Computed values

SiH3SiH2 adsorbed on Ru(10-15) with an O precoverage of 8.9 nm⁻², periodic surface cell of 1.35 square nanometres; RPBE//rev-vdW-DF2 (remark: the same calculation in rev-vdW-DF2 missed its lab check on clean surfaces; the layer rearranges into a higher form than its reference, and a lower one may exist; an adsorbate has partly split; an adsorbed state may be short-lived; the search may have missed a lower arrangement of the layer); formation energy (against SiH4(g) and H2(g)) -0.59 eV; change in adsorption energy from the clean surface (positive if weaker) 2.32 eV
fluorinated (-111) facet of m-HfO2 (θ_F = 18.3 nm⁻²), surface Hf atom (bonded to 4 F and 4 O; 2.2 Å below the adsorbate-free surface's top heavy atom) beside intact adsorbed XeF2, at a coverage of 0.76/nm²; HSE06 ΔSCF on r²SCAN+rVV10 geometries (remark: its lab check passed, but had no case like this; the surface is metastable, as it has a lower form; its calibration, in a metal, may not carry over; a bond of the surface opens; less sure for a transition metal in a compound); core-level Hf 4f7/2 binding energy (from the vacuum level of the adsorbate-free surface, calibrated to one measured line) 24.90 eV
cubic ordered In0.25Al0.75P [P-43m, cubic], Cr_i, ordered alloy, under the most favorable growth conditions for the defect, Δμ_Cr = -0.4 eV relative to the elemental phase; r²SCAN with HSE06 band edges (remark: a lower state may be missing; an unsure finite-size correction; not checked against measurements); formation energy with Fermi level at valence band top (charge +4) 1.04 eV; formation energy with Fermi level at valence band top (charge +3) 0.30 eV
alpha-quartz GeO2, Sc_Ge; DD-RSH-CAM (remark: not converged with the cell's size; less sure for a partly filled d or f shell; the host's gap may be too wide; this method missed its lab check); transition level above valence band (+3/0) 3.17 eV; transition level below conduction band (+3/0) 5.21 eV
cubic Ni [Fm-3m, cubic]; DFT (PBEsol); bulk density of states at the Fermi level 1.67 states/(eV atom)
O vacancy in the interfacial region of orthorhombic Hf0.5Zr0.5O2(100) on amorphous SiO2, 3.0 Å into the orthorhombic Hf0.5Zr0.5O2 from interface 1, total charge +2, reaction: H in the O vacancy + H on a nearby anion → the vacancy + H2; HSE06 + transition-state theory with a kT/h prefactor (remark: one path at one site in one model; the reactants have a lower arrangement; not checked against measurements); log10 of the zero-point-corrected forward rate per second (at 125 °C) 6.7; log10 of the zero-point-corrected forward rate per second (at 400 °C) 9.5
amorphous oxide with a metal composition of In:Ga:Zn = 3:2:1, Ga atom (bonded to 4 O; 3.46 Å from the defect) at interstitial H (charge -1; as H on metal; nearest metals In at 1.8 Å, Zn at 2.1 Å, Ga at 2.7 Å, Zn at 3.1 Å and Ga at 3.5 Å); LAK on r²SCAN geometries (remark: such values missed their lab check; a learned potential made the glass; usually not the lowest form at this charge); quadrupole coupling C_Q of ⁷¹Ga 11.1 MHz
decomposition of surface-bound CH3CH2I to surface-bound CH3CHI and H on Mo(110) with 5.3 coadsorbed I atoms per nm², periodic surface cell of 1.12 square nanometres; harmonic transition-state theory on RPBE//rev-vdW-DF2 (remark: the barrier may be too high, as the path starts above the reactants' lowest state; the layer rearranges into a higher form than its reference, and a lower one may exist; the reactant is unbound in this method, so this means little); log10 of the forward rate constant in s⁻¹ (200 °C) -4.4; log10 of the forward rate constant in s⁻¹ (300 °C) -1.5; log10 of the forward rate constant in s⁻¹ (400 °C) 0.5
amorphous In-Ga mixed oxide with a molar In-to-Ga ratio of 1:1, Ga atom (neighbours O at 1.81, 1.88 and 1.97 Å; H at 1.56 Å; nearest metal Ga at 2.77 Å; 1.56 Å from the defect) at an O vacancy holding one H (charge -1; as H on metal; the missing O was bonded to 1 In and 2 Ga; nearest metals Ga at 2.0 Å, Ga at 2.2 Å, In at 2.3 Å, In at 2.8 Å and In at 3.5 Å); r2SCAN meta-GGA (remark: not checked against measurements; a learned potential made the glass; metals trap two of the electrons, and in HSE06 such forms are almost never as stable as charge +1; includes a lasting rearrangement of the glass; without the cell's charged background, about 0.2 eV higher per unit of positive charge; with the core hole its sign may differ); initial-state Ga 1s binding-energy shift (relative to its element's mean in the defect-free film) 0.53 eV; initial-state Ga 1s binding-energy shift (relative to the same atom without the defect) 0.51 eV
beta-Si3N4 [P63/m], interstitial Na, charge +1; HSE06 hybrid DFT (remark: rough, as an atom is too loosely held to be harmonic); on-site force constant of Na (softest direction) 0.4 eV/Å²; on-site force constant of Na (intermediate direction) 6.9 eV/Å²; on-site force constant of Na (stiffest direction) 6.9 eV/Å²
polar Pca2₁ phase of ZrO2 with 6.25 cat.% Mg and compensating vacancies on 3.12% of O sites, (111) film, in-plane biaxial strain 0%, a single quasi-random Zr30Mg2O62 configuration, best (lowest) unconstrained path found for reversing P in 32 f.u.; r²SCAN+rVV10 (remark: not checked against measurements); switching barrier 10.3 meV per formula unit
Nb [Im-3m], interstitial Cr; RPBE on r²SCAN geometries (remark: not checked against measurements); solution energy (against bulk Cr) 2.99 eV